At the r²SCAN + T-matrix and Boltzmann transport level, a substitutional Er impurity at the Ga site in zinc-blende GaSb in F-43m (charge state 0, off-center Er resembling a vacancy-interstitial pair, defect density 1e20 cm⁻³) (remark: this method missed its lab check) shows a mean phonon relaxation rate due to defect scattering at 0.5 THz of 0.37 ns⁻¹, a mean phonon relaxation rate due to defect scattering at 1 THz of 62 ns⁻¹, a mean phonon relaxation rate due to defect scattering at 1.5 THz of 88 ns⁻¹, a mean phonon relaxation rate due to defect scattering at 2 THz of 100 ns⁻¹ and a mean phonon relaxation rate due to defect scattering at 3 THz of 81 ns⁻¹. According to HSE, the complex formed by H at an interstitial site and a vacancy on the Si sublattice in 3C-SiC in F-43m (minimum-energy configuration at every charge state) (remark: the spin is unsure; not checked against measurements) has a thermodynamic transition level ε(0/-1) relative to the valence band maximum at a hydrostatic volumetric strain of -1.5% of 1.505 eV, a thermodynamic transition level ε(0/-1) relative to the valence band maximum at a hydrostatic volumetric strain of +1.5% of 1.549 eV, a thermodynamic transition level 0/-1 above the valence band edge for -2% biaxial strain on (001), in the most stable defect orientation of 1.417 eV, a thermodynamic transition level 0/-1 above the valence band edge for +2% biaxial strain on (001), in the most stable defect orientation of 1.432 eV, a (0/-1) charge transition level above the VBM at -1% strain under uniaxial stress along [110], most favorable defect orientation of 1.448 eV and a (0/-1) charge transition level above the VBM at +1% strain under uniaxial stress along [110], most favorable defect orientation of 1.493 eV. At the HSE06 on r²SCAN+rVV10 geometries level, niobium and nitrogen co-doped monoclinic ZrO2 (P21/c) with cation-site and anion-site dopant fractions of 6.25% and 3.12% respectively (zero stress, one Zr30Nb2O62N2 special quasirandom structure (SQS)) (remark: not checked against measurements) shows a calculated bandgap energy (counting any defect levels) of 4.42 eV. At the G0W0@ωB97X-D3(BJ)//ωB97X-D3(BJ) level, gaseous ScCp2(SiH3) (name: bis(cyclopentadienyl)(silyl)scandium) (remark: not checked against measurements) shows a BE of occupied level 13 (levels counted from the highest, degeneracies grouped) of 18.2 eV, a BE of occupied level 14 (levels counted from the highest, degeneracies grouped) of 22.7 eV, a BE of occupied level 15 (levels counted from the highest, degeneracies grouped) of 27.1 eV and a BE of occupied level 16 (levels counted from the highest, degeneracies grouped) of 37.8 eV. At the RPBE level, a single Bi adatom at a close-packed step of fcc Co(100) (remark: the same calculation in r2SCAN+rVV10 missed its lab check on barriers; the program warned about an electronic state) shows an Ed for hopping along the lower side of the step edge of 0.239 eV. At the r²SCAN level, InN (P63mc) with Te on 2.78% of the N sites (8.9×10²⁰ cm⁻³) (periodic array of neutral dopants, at the undoped r2SCAN lattice, site symmetry 3m) (remark: not checked against measurements) shows a ⟨dNN⟩ around Te of 2.672 Å, a shortest bond length around Te of 2.660 Å, a longest bond distance from Te to its first coordination shell of 2.709 Å, a Te off-center displacement of 0.15 Å and an avg. NN bond length of the replaced host atom (undoped) of 2.163 Å. At the DD-PBE0 on HSE06 geometries level, the complex formed by a substitutional Ca impurity at the Ga site and a substitutional As impurity at the N site in wurtzite GaN (charge 0, spin 1/2, about C3v symmetry, nucleus: Ga with 4 N at 1.92 to 2.02 Å, 5.06 Å from the atom with the most spin, mean of 3 alike) (remark: the isotropic part lacks core polarization) shows a ⁶⁹Ga isotropic hyperfine coupling of -4.84 MHz and a ⁶⁹Ga anisotropic hyperfine parameter b (A∥ = a + 2b) of 1.08 MHz. At the LAK on r²SCAN geometries level, a Ga atom (bonded to 4 O; 2.94 Å from the defect) at interstitial H (charge -1; as a hydroxyl; nearest metals In at 2.4 Å, In at 2.7 Å, In at 2.8 Å, Ga at 2.9 Å and In at 3.4 Å) in amorphous mixed oxide of indium, gallium and zinc in the atomic proportions 10:1:1 (remark: such values missed their lab check; a learned potential made the glass; the structure isn't a minimum in HSE06; it may ionize in a larger cell; metals trap two of the electrons, and in HSE06 such forms are almost never as stable as charge +1; includes a lasting rearrangement of the glass) shows a gallium-71 quadrupolar coupling C_Q of -16.3 MHz. According to DFT-LDA, an anatase TiO2/SiO2 (100) superlattice (3 and 1 cation planes in turn, stress-free, space group Pmma, the ideal anatase cell's axes, single domain at 0 K and fixed strain) (remark: the same calculation in r2SCAN+rVV10 missed its lab check) has a mean out-of-plane relative permittivity over a field sweep of ±1 MV cm⁻¹ of 29.4, a polarization change ΔP⊥ under 1 MV/cm applied normal to the layers of 2.51 μC/cm² and an energy storage density (ESD) for a cross-plane field of 1 MV/cm of 1.25 J/cm³. According to HISS, the complex formed by C at an interstitial site and a Pt substitutional in diamond cubic Si (N↑ − N↓ equivalent to 0 μB at q = 0 and 1 μB at q = -1, higher-lying local minimum at q = -1) (remark: the same atoms are lower as another defect; the spin is unsure) has a total mass-weighted distortion ΔQ (0/-1) of 1.06 amu^½ Å and a maximum atomic displacement between charge states 0 and -1 of 0.06 Å. At the CCSD(T)//ωB97X-D3(BJ) level, the gas-phase dissociation Ir(acac) → Ir + acac (acac: acetylacetonato) (remark: not checked against measurements; some of this molecule's thresholds have a large triples correction; includes a large, rough spin-orbit shift) shows a dissociation energy at 0 K of 3.30 eV. At the LAK on r²SCAN geometries level, an O atom (bonded to 1 In and 2 Ga; 2.38 Å from the defect) at an O vacancy holding one H (charge -1; as H on metal; the missing O was bonded to 3 Ga; nearest metals Ga at 1.6 Å, Ga at 1.8 Å, Ga at 2.5 Å, Ga at 3.4 Å and Ga at 3.6 Å) in amorphous indium gallium oxide with an atomic In:Ga ratio of 1:5 (remark: such values missed their lab check; a learned potential made the glass; metals trap two of the electrons, and in HSE06 such forms are almost never as stable as charge +1; the sign means little, as η is near 1) shows an oxygen-17 quadrupolar coupling C_Q of 4.36 MHz. At the harmonic transition-state theory on RPBE//rev-vdW-DF2 level, the reaction WH2Cp2* → WH2(Cp)* + (Cp)* on W(110) (remark: an adsorbate's ring lies on the surface, and has nearly left its metal; the barrier may be too low, as DFT didn't follow the whole path; the barrier may be far too high, as the path may not begin at the reactant's lowest pose; it probably has a faster way to split) shows a log10 of the forward rate constant in s⁻¹ at 200 °C of 8.7, a log10 of the forward rate constant in s⁻¹ at 300 °C of 9.4 and a log10 of the forward rate constant in s⁻¹ at 400 °C of 9.9. According to HSE, the complex formed by a substitutional Sc impurity at the Hf site and a substitutional N impurity at the O site in ordered Hf0.5Zr0.5O2 in Pc (polar orthorhombic phase, Hf and Zr in alternate (001) planes, charge +3, spin 1/2, on the O site with 2 Hf and 1 Zr at a mean 2.11 Å, about C1 symmetry, nucleus: Zr with 7 O at 2.09 to 2.31 Å, 3.06 Å from the atom with the most spin) (remark: the isotropic part is numerically unsure by about 3 MHz; the isotropic part lacks core polarization) has a smallest-magnitude principal value of the ⁹¹Zr hyperfine tensor of -15.6 MHz, an intermediate-magnitude principal value of the ⁹¹Zr hyperfine tensor of -15.7 MHz and an A(⁹¹Zr) principal value (largest in magnitude) of -25.8 MHz. At the GGA-PBEsol level, the band of the O-H stretch of weakly hydrogen-bonded OH bonded to Ga and In (one mode per cell) at the reacting site after the step O-H* + Si(OEt)4 → O-Si(OEt)3* + EtOH on a-InGaZnO4 with 6.9 surface OH sites per nm² (cell area 1.2 nm²) (remark: one small patch, and a learned potential made the glass; the product may have lower forms) shows a mean bond distance of the stretching bonds of 0.977 Å. At the r²SCAN level, a regular Si-Si bond with added H and F near the interface of nitrided SiO2 on Si(001) (1.2 Å into the Si from interface 1) (remark: one site in one model; shallow levels aren't counted) shows a charge state of lowest formation energy over the whole Si band gap of 0.00 e. At the HSE06 ΔSCF on r²SCAN+rVV10 geometries level, a surface Zn atom (bonded to 3 O, and to Cl of the adsorbate; level with the adsorbate-free surface's top heavy atom; Zn-O 1.89 to 2.00 Å, Zn-adsorbate Cl 2.46 Å) beside reacted HCl (split into Cl (on Zn) and H (on O)) on clean wurtzite ZnO(10-10) (coverage 0.75 × 10¹⁴ cm⁻²) (remark: its lab check passed, but had no case like this; other products may be lower) shows a zinc 2p3/2 core-electron binding energy shift (ΔCEBE) from the same level in the substrate of 0.37 eV. According to HSE06 on r²SCAN+rVV10 geometries, layered hexagonal (held flat) AlN with Ca on 8.33% of the cation sites and Ti on 8.33% of the cation sites (clamped to the wurtzite phase's (0001) plane at +3% biaxial strain, one quasi-random Al40Ca4Ti4N48 cell) (remark: not checked against measurements) has an energy relative to the wurtzite film of 173.3 meV per formula unit. According to rev-vdW-DF2, the bond-breaking step MoO2Br2* → MoOBr2* + O* on boron-precovered molybdenum (321), 16.2 B nm⁻² (surface cell area 1.11 nm²) (remark: this method missed its lab check on clean surfaces' barriers; the barrier may be too high, as the path starts above the reactants' lowest state; the surface itself rearranges; the layer rearranges into a higher form than its reference, and a lower one may exist; the search may have missed a lower arrangement of the layer; a lower path, on which other bonds change too, may exist; further bonds break past the saddle) has a saddle-point energy with respect to the gaseous reactant of -2.55 eV and an ETS(covered) − ETS(clean), both relative to the gas phase of 3.70 eV. According to r²SCAN+rVV10, the reaction Bi (second layer) + Si (top layer) → Bi (top layer) + Si (second layer) (direct exchange between the top two layers; the two bonded atoms swap places directly, with no adatom or vacancy to help) on clean Si(001)-(2×1) under +1.5% biaxial strain (2.44 nm² surface cell) (remark: not checked against measurements; a bare dimer is flat rather than buckled in some state; on this stretched face a flat dimer may be lower) has an activation barrier relative to an intermediate of 0.85 eV and a barrier for the reverse reaction of 2.03 eV. At the r²SCAN on HSE06 geometries level, Co on C's site in C in Fd-3m (charge -1, spin 1, about C3v symmetry, nucleus: Co with 4 C at 1.76 Å, part of the defect and with the most spin) (remark: transition-metal guests' couplings missed their lab check; the orbital term is left out, and may be large; in a test radical the isotropic part was over 25% off the all-electron value) shows a ⁵⁹Co isotropic hyperfine parameter a of -28.9 MHz and an anisotropic ⁵⁹Co hyperfine parameter b (A∥ = a + 2b) of -102 MHz. At the optB88-vdW//rev-vdW-DF2 level, CH3OH* → CH3O* + H* on EtCp-precovered Rh(211) (1.7 EtCp/nm²) (surface cell area 1.78 nm²) (remark: the same calculation in rev-vdW-DF2 missed its lab check on clean surfaces' barriers; any barrier to entering the layer is left out) shows a saddle-point energy with respect to the gaseous reactant of -0.18 eV. At the r²SCAN on HSE06 geometries level, the complex formed by a substitutional Zr impurity at the Al site and a substitutional Ga impurity at the Al site in wurtzite AlN in P6_3mc (charge 0, spin 1/2, about Cs symmetry, nucleus: Al with 4 N at 1.87 to 1.93 Å, 2.93 Å from the atom with the most spin, mean of 2 alike) shows a ²⁷Al quadrupolar coupling constant of -4.04 MHz and a Voronoi spin population of the atom of 0.022 electrons. At the HSE06-D3//r²SCAN+rVV10 level, clean monoclinic HfO2(001) substrate after H2O2 adsorption (0.95 intact molecules per nm²) (remark: the surface is metastable, as it has a lower form; at best metastable, as a reacted form is lower in r2SCAN+rVV10; a bond of the surface opens) shows an E_ads (negative for stable adsorption) of -1.77 eV.